| crystal | space group | functional | effective hole mass parallel to b [m_e] | effective hole mass along the ab-plane normal [m_e] | hole effective mass along [100] [m_e] |
|---|---|---|---|---|---|
| BiNa5O5 | C2/m | r2SCAN meta-GGA | 3.3 | 8.9 | 19 |